At the DFT-r2SCAN level, ZrHf3Si4 [Cmc21] (Cmc21 order with 50% unlike pairs) shows a mean atomic volume of 17.1 A^3/atom.
In the lab, ZnSeO4 (phase not stated) shows a formation enthalpy of -664.73 kJ/mol, or -1.1482 eV/atom (298.15 K, solution calorimetry). According to DFT-PBEsol, ZnSeO4 [P2/c] (remark: doubtful: it includes the strain energy of another functional's geometry) has a formation energy per atom of -0.73 eV atom⁻¹.